First-principles data

Q: What does harmonic transition-state theory on optB88-vdW//rev-vdW-DF2 give for dissociation of adsorbed WOF₃ into WF₃* and O* on Si-terminated t-WSi₂(112) (tetragonal) (remark: the same calculation in rev-vdW-DF2 missed its lab check on barriers; a much lower path may exist)?
A: The log10 of the forward rate coefficient in s⁻¹ at 200 °C is -1.8, the log10 of the forward rate coefficient in s⁻¹ at 300 °C is 0.8 and the log10 of the forward rate coefficient in s⁻¹ at 400 °C is 2.5.

Q: What does harmonic transition-state theory on optB88-vdW//rev-vdW-DF2 give for the reaction CHCHCHCCH* → CHCHCHC* + CH* on Ni/Si-terminated NiSi(010) (axes b < a < c) (remark: the same calculation in rev-vdW-DF2 missed its lab check on barriers; the surface itself rearranges)?
A: The log10 of the forward rate coefficient in s⁻¹ at 200 °C is -1.9, the log10 of the forward rate coefficient in s⁻¹ at 300 °C is 0.6, the log10 of the forward rate coefficient in s⁻¹ at 400 °C is 2.4 and the lg(k_rev/s⁻¹) at 300 °C, site-normalised, unit coverages is -3.4.

Q: What does harmonic transition-state theory on optB88-vdW//rev-vdW-DF2 give for the reaction CH2CHCH* → C2H2* + CH2* on Cu(111) (remark: the same calculation in rev-vdW-DF2 missed its lab check on barriers)?
A: The log10 of the forward rate coefficient in s⁻¹ at 200 °C is -2.4, the log10 of the forward rate coefficient in s⁻¹ at 300 °C is 0.3, the log10 of the forward rate coefficient in s⁻¹ at 400 °C is 2.2 and the lg(k_rev/s⁻¹) at 300 °C, site-normalised, unit coverages is 8.1.

Q: What does harmonic transition-state theory on r2SCAN+rVV10//rev-vdW-DF2 give for the elementary step Ti(CH₃)₂* → Ti(CH₃)* + CH₃* on TiN(100) with mixed N/Ti termination (remark: the same calculation in rev-vdW-DF2 missed its lab check on barriers)?
A: The log10 of the forward rate coefficient in s⁻¹ at 200 °C is -2.6, the log10 of the forward rate coefficient in s⁻¹ at 300 °C is 0.5, the log10 of the forward rate coefficient in s⁻¹ at 400 °C is 2.7 and the lg(k_rev/s⁻¹) at 300 °C, site-normalised, unit coverages is 11.3.

Q: What does harmonic transition-state theory on RPBE//rev-vdW-DF2 give for the reaction MoO₂Cl₂* + Si* → MoO₂Cl* + SiCl* on Si-terminated tetragonal MoSi₂(112) (remark: the surface itself rearranges)?
A: The log10 of the forward rate constant in s⁻¹ at 200 °C, per site at unit coverages is 7.2, the log10 of the forward rate constant in s⁻¹ at 300 °C, per site at unit coverages is 8.2, the log10 of the forward rate constant in s⁻¹ at 400 °C, per site at unit coverages is 8.9 and the lg(k_rev/s⁻¹) at 300 °C, site-normalised, unit coverages is 1.5.

Task: estimate the harmonic transition-state theory on rev-vdW-DF2 result for the bond scission of adsorbed AlBr₃ that gives AlBr₂* and Br* on molybdenum (111) (remark: this method missed its lab check on barriers).
Answer: log10 of the forward rate coefficient in s⁻¹ at 200 °C 10.7, log10 of the forward rate coefficient in s⁻¹ at 300 °C 11.0, log10 of the forward rate coefficient in s⁻¹ at 400 °C 11.2, lg(k_rev/s⁻¹) at 300 °C, site-normalised, unit coverages 7.0 and log10 of the probability of reaction per surface impingement from the gas at 300 °C 0.0

Task: estimate the harmonic transition-state theory on r2SCAN+rVV10//rev-vdW-DF2 result for the reaction Al(CH3CH(CH2)CH3)F2* → AlF2* + CH3CH(CH2)CH3* on Al-terminated Al3Ta(110) (remark: the same calculation in rev-vdW-DF2 missed its lab check on barriers; an earlier saddle may be higher).
Answer: log10 of the forward rate coefficient in s⁻¹ at 200 °C 1.0, log10 of the forward rate coefficient in s⁻¹ at 300 °C 3.0, log10 of the forward rate coefficient in s⁻¹ at 400 °C 4.5, lg(k_rev/s⁻¹) at 300 °C, site-normalised, unit coverages 10.8 and log10 of the probability of reaction per surface impingement from the gas at 300 °C 0.0

Task: estimate the harmonic transition-state theory on r2SCAN+rVV10//rev-vdW-DF2 result for bond scission in Ta(HI)NI₂* to give TaNI₂* and HI* on the N-terminated ε-TaN(101̄1) slab (remark: the same calculation in rev-vdW-DF2 missed its lab check on barriers; the saddle is mainly another motion than the bond's breaking; further bonds break past the saddle).
Answer: log10 of the forward rate coefficient in s⁻¹ at 200 °C 8.7, log10 of the forward rate coefficient in s⁻¹ at 300 °C 9.4, log10 of the forward rate coefficient in s⁻¹ at 400 °C 9.8 and lg(k_rev/s⁻¹) at 300 °C, site-normalised, unit coverages 3.2

Task: estimate the harmonic transition-state theory on r2SCAN+rVV10//rev-vdW-DF2 result for *Rh(CH₂CHCH₂)₂ → *Rh(CH₂CHCH₂)(CH₂CHCH) + *H on the Al/Rh-terminated RhAl(110) facet (remark: the same calculation in rev-vdW-DF2 missed its lab check on barriers).
Answer: log10 of the forward rate coefficient in s⁻¹ at 200 °C 9.3, log10 of the forward rate coefficient in s⁻¹ at 300 °C 10.0, log10 of the forward rate coefficient in s⁻¹ at 400 °C 10.5 and lg(k_rev/s⁻¹) at 300 °C, site-normalised, unit coverages 4.5

Task: estimate the harmonic transition-state theory on RPBE//rev-vdW-DF2 result for the decomposition of adsorbed AlH(hfac) to adsorbed AlH and adsorbed hfac on Ru(0001) (hfac: hexafluoroacetylacetonate).
Answer: log10 of the forward rate coefficient in s⁻¹ at 200 °C 0.5, log10 of the forward rate coefficient in s⁻¹ at 300 °C 2.8, log10 of the forward rate coefficient in s⁻¹ at 400 °C 4.4 and lg(k_rev/s⁻¹) at 300 °C, site-normalised, unit coverages 11.4

Q: What does harmonic transition-state theory on RPBE//rev-vdW-DF2 give for dissociation of surface-bound cyclo[CCHCHCHCH] into cyclo[CCCHCHCH]* and H* on Mo₃Si(110) terminated by Si?
A: The log10 of the forward rate coefficient in s⁻¹ at 200 °C is 4.1, the log10 of the forward rate coefficient in s⁻¹ at 300 °C is 5.7, the log10 of the forward rate coefficient in s⁻¹ at 400 °C is 6.9 and the lg(k_rev/s⁻¹) at 300 °C, site-normalised, unit coverages is 8.4.

Task: estimate the harmonic transition-state theory on rev-vdW-DF2 result for the bond scission of adsorbed CHCHCHCHCH that gives CHCHCHCHC* and H* on cobalt (0001) (remark: this method missed its lab check on barriers).
Answer: log10 of the forward rate coefficient in s⁻¹ at 200 °C 10.5, log10 of the forward rate coefficient in s⁻¹ at 300 °C 11.0, log10 of the forward rate coefficient in s⁻¹ at 400 °C 11.4 and lg(k_rev/s⁻¹) at 300 °C, site-normalised, unit coverages 8.9